First-principles data

Calculations on La2 Nb1 O8 Ta1 [#3] with DFT (r2SCAN) yield a density of 6.823 g/cm3, a ⟨d_NN⟩ of 2.001 Å, an a of 5.310 Å, a unit-cell edge length b of 5.711 Å, a c-axis length of 5.488 Å and a β (conventional cell) of 96.28 deg.